First-principles data

Compound & Symmetry & System & Method & N↑ − N↓ in the atom's Voronoi cell [electrons] \\
\hline
4H-carborundum & - & rhodium on the silicon site, 4H polytype, charge -2, spin 3/2, on the hexagonal site of Si, about C3v symmetry, nucleus: Si with 4 C at 1.82 to 1.90 Å, 3.07 Å from the atom with the most spin, mean of 6 alike & PBEsol on HSE06 geometries & 0.043 \\
monoclinic hafnium dioxide & #14 & nitrogen on the oxygen site next to tin on the hafnium site, charge +2, spin 1/2, on the O site with 3 Hf at a mean 2.08 Å, about C1 symmetry, nucleus: Sn with 6 O at 2.01 to 2.21 Å, part of the defect, 3.15 Å from the atom with the most spin & DD-PBE0 on HSE06 geometries & 0.000 \\